Computed values

HSE06 on r2SCAN geometries run on a-InGaZnO (In:Ga:Zn = 1:1:2), In atom (bonded to 6 O; 3.78 Å from the defect) at interstitial H (charge +1; as a hydroxyl; nearest metals Zn at 2.3 Å, In at 2.6 Å, In at 2.8 Å, Ga at 2.8 Å and Zn at 3.3 Å) (remark: such values missed their lab check, which had only other elements; a learned potential made the glass) finished: QCC C_Q for In-115 = 220 MHz
ωB97X-D3(BJ) run on InCl3 + SiH4 → In(SiH3)Cl2 + HCl (silylation, gas phase) finished: ΔS_r(T = 298 K, P = 1 bar) = 20.6 J/(mol K), zero-point vibrational energy contribution to the heat of reaction = -2.6 kJ mol⁻¹
r2SCAN on r2SCAN+rVV10 geometries run on clean Si(100)-p(2×2) surface with asymmetric dimers, C atom (in CO; bonded to O, and to Si of the surface) of reacted Mo(CO)6 (split into C5MoO5 (on Si) and CO (on Si)), adsorbed at a surface density of 0.85 × 10¹⁴ per cm² (remark: other products may be lower) finished: ground-state q_Bader(C) = 0.65 e
r²SCAN run on HfO2 (polar orthorhombic Pca2₁) doped with Mg on 3.12% of the cation sublattice and charge-balanced by vacancies on 1.56% of O sites, (111) film, +1% biaxial strain, Hf31MgO63 SQS cell, homogeneous polarization switching with polar and spacer layers interchanged (remark: not checked against measurements; another path to the same state is lower) finished: polarization switching barrier = 55.8 meV per formula unit
r2SCAN-D4//ωB97X-D3(BJ) run on gaseous IrHF2⁺, quartet, cation of: difluorohydridoiridium (remark: the doublet is spin-contaminated, so the true gap may differ much) finished: E_el(doublet) − E_el(quartet) = 0.27 eV
r2SCAN-D4//ωB97X-D3(BJ) run on gaseous Mo(CO), name: carbonylmolybdenum finished: spin-state splitting E_el(septet) − E_el(quintet) = 0.23 eV
optB88-vdW//rev-vdW-DF2 run on reaction AlI3* + NiCl2* → AlClI3* + NiCl* on the Al/Ni-terminated NiAl(110) surface (remark: the same calculation in rev-vdW-DF2 missed its lab check; close to its periodic image, so may depend on the cell's size; only an estimate, as no saddle converged; further bonds break past the saddle) finished: activation barrier from reactants adsorbed at infinite separation = 0.39 eV
rev-vdW-DF2 run on CH adsorbed on Rh(111) precovered with 4.0 N per nm², 1.01 nm² cell finished: smallest bond length between C of the adsorbate and Rh of the surface = 1.97 angstrom, C–H bond length in the adsorbate = 1.10 angstrom
r2SCAN ΔSCF on r2SCAN+rVV10 geometries run on bare amorphous InGaZnO4, C atom (bonded to 3 H and N; one of 6 alike) of intact adsorbed In(NMe2)3, coverage 0.86 per nm² (remark: not checked against measurements; one small patch, and a learned potential made the glass) finished: core-level C 1s binding-energy shift (relative to C bonded to 3 H and N in gaseous In(NMe2)3) = 0.47 eV, initial-state part of the C 1s shift (relative to C bonded to 3 H and N in gaseous In(NMe2)3) = 1.56 eV, final-state (screening) part of the C 1s shift (relative to C bonded to 3 H and N in gaseous In(NMe2)3) = -1.09 eV
TASK on r2SCAN geometries run on P-4m2 Si3Ge doped with 1.5×10²¹ cm⁻³ N (12.5% of the Ge sites), ordered alloy, periodic array of neutral dopants, at the undoped r2SCAN lattice, site symmetry m, no spin-orbit coupling (remark: not checked against measurements; another form is close in energy, and other methods may prefer it; one dopant per cell can't show mixed charge states) finished: number of free charge carriers in the host bands per impurity atom = 0.00
HSE06+rVV10 on r2SCAN+rVV10 geometries run on single Au atom on suspended 1H-MoS2 monolayer with a 21.8° 5-7 tilt grain boundary having Mo-Mo bonds (remark: the same calculation in r2SCAN+rVV10 missed its lab check) finished: E_b at the lowest-energy site, relative to the free atom (positive = bound) = 2.56 eV, saddle-point energy for passing through, measured from the free-atom limit = -0.68 eV, relative energy of the deepest site (zero: adatom on pristine sheet) = -1.76 eV, transition-state energy for passing through the sheet, relative to an adatom on the pristine sheet = 0.12 eV
transition-state theory on r2SCAN+rVV10 run on a-HfO2 (6.7 OH/nm²), reaction Hf(NMe2)4 → HfC8H24N4(H)* (in which the surface's O-H bond parts, with what it took from the surface in brackets; Hf(NMe2)4 = tetrakis(dimethylamido)hafnium) at a full inhibitor layer of pivalic acid (bound by tBuCOOH + OH* → C5H9O2* + H2O; 3.3 per nm²), cell footprint 1.19 nm², gas pressure set to 10 Pa (remark: not checked against measurements; a product has no bond to the surface, and might desorb; an unconfirmed saddle; one patch of a glass that a learned potential made; the product can fall back, so it assumes a further step that takes 1 s; with estimated vibrations) finished: log10 of the site-normalised net rate (s⁻¹) at 150 °C, parallel reactions not considered = -28.6, log10 of the site-normalised net rate (s⁻¹) at 250 °C, parallel reactions not considered = -27.1, log10 of the site-normalised net rate (s⁻¹) at 350 °C, parallel reactions not considered = -26.1